First-principles data

We ran binary-encounter-Bethe (BEB) theory on G0W0 levels//ωB97X-D3(BJ) on gaseous TaCl5(thf) (name: pentachloro(tetrahydrofuran)tantalum) (remark: not checked against measurements) and found that its Maxwellian electron-impact ionization rate coefficient at Te = 2 eV is 6.6e-16 m³/s, its Maxwellian electron-impact ionization rate coefficient at Te = 3 eV is 6.3e-15 m³/s, its Maxwellian electron-impact ionization rate coefficient at Te = 5 eV is 4.4e-14 m³/s and its Maxwellian electron-impact ionization rate coefficient at Te = 10 eV is 2.4e-13 m³/s.

We ran binary-encounter-Bethe (BEB) theory on G0W0 levels//ωB97X-D3(BJ) on gaseous Co(CO)(NO)(PMe3) (name: carbonyl(nitrosyl)(trimethylphosphine)cobalt) (remark: not checked against measurements; spin-contaminated) and found that its Maxwellian electron-impact ionization rate coefficient at Te = 2 eV is 1e-15 m³/s, its Maxwellian electron-impact ionization rate coefficient at Te = 3 eV is 6e-15 m³/s, its Maxwellian electron-impact ionization rate coefficient at Te = 5 eV is 3.2e-14 m³/s and its Maxwellian electron-impact ionization rate coefficient at Te = 10 eV is 1.6e-13 m³/s.

When gaseous GaMe2(OSiMe3) (name: dimethyl(trimethylsiloxo)gallium) is calculated with binary-encounter-Bethe (BEB) theory on G0W0 levels//ωB97X-D3(BJ) (remark: not checked against measurements), the Maxwellian electron-impact ionization rate coefficient at Te = 2 eV is 4.7e-16 m³/s, the Maxwellian electron-impact ionization rate coefficient at Te = 3 eV is 4.3e-15 m³/s, the Maxwellian electron-impact ionization rate coefficient at Te = 5 eV is 3e-14 m³/s and the Maxwellian electron-impact ionization rate coefficient at Te = 10 eV is 1.7e-13 m³/s.

When gaseous Zn(NHtBu)2 (name: bis(tert-butylamido)zinc) is calculated with binary-encounter-Bethe (BEB) theory on G0W0 levels//ωB97X-D3(BJ) (remark: not checked against measurements), the Maxwellian electron-impact ionization rate coefficient at Te = 2 eV is 9.3e-16 m³/s, the Maxwellian electron-impact ionization rate coefficient at Te = 3 eV is 6.7e-15 m³/s, the Maxwellian electron-impact ionization rate coefficient at Te = 5 eV is 4.1e-14 m³/s and the Maxwellian electron-impact ionization rate coefficient at Te = 10 eV is 2.1e-13 m³/s.

When gaseous MoCl3(NEt2) (name: trichloro(diethylamido)molybdenum) is calculated with binary-encounter-Bethe (BEB) theory on G0W0 levels//ωB97X-D3(BJ) (remark: not checked against measurements), the Maxwellian electron-impact ionization rate coefficient at Te = 2 eV is 8e-16 m³/s, the Maxwellian electron-impact ionization rate coefficient at Te = 3 eV is 6.4e-15 m³/s, the Maxwellian electron-impact ionization rate coefficient at Te = 5 eV is 4.1e-14 m³/s and the Maxwellian electron-impact ionization rate coefficient at Te = 10 eV is 2.1e-13 m³/s.

We ran binary-encounter-Bethe (BEB) theory on G0W0 levels//ωB97X-D3(BJ) on gaseous SiF2Br (name: bromodifluorosilyl radical) (remark: not checked against measurements) and found that its Maxwellian electron-impact ionization rate coefficient at Te = 2 eV is 1.6e-16 m³/s, its Maxwellian electron-impact ionization rate coefficient at Te = 3 eV is 1.4e-15 m³/s, its Maxwellian electron-impact ionization rate coefficient at Te = 5 eV is 1e-14 m³/s and its Maxwellian electron-impact ionization rate coefficient at Te = 10 eV is 5.5e-14 m³/s.

When gaseous MnCl(CO) (name: carbonylchloromanganese) is calculated with binary-encounter-Bethe (BEB) theory on G0W0 levels//ωB97X-D3(BJ) (remark: not checked against measurements), the Maxwellian electron-impact ionization rate coefficient at Te = 2 eV is 3.6e-16 m³/s, the Maxwellian electron-impact ionization rate coefficient at Te = 3 eV is 2.5e-15 m³/s, the Maxwellian electron-impact ionization rate coefficient at Te = 5 eV is 1.4e-14 m³/s and the Maxwellian electron-impact ionization rate coefficient at Te = 10 eV is 7.1e-14 m³/s.

We ran binary-encounter-Bethe (BEB) theory on G0W0 levels//ωB97X-D3(BJ) on gaseous TMCTS (name: 2,4,6,8-tetramethylcyclotetrasiloxane) (remark: not checked against measurements) and found that its Maxwellian electron-impact ionization rate coefficient at Te = 2 eV is 4.3e-16 m³/s, its Maxwellian electron-impact ionization rate coefficient at Te = 3 eV is 4.4e-15 m³/s, its Maxwellian electron-impact ionization rate coefficient at Te = 5 eV is 3.4e-14 m³/s and its Maxwellian electron-impact ionization rate coefficient at Te = 10 eV is 2e-13 m³/s.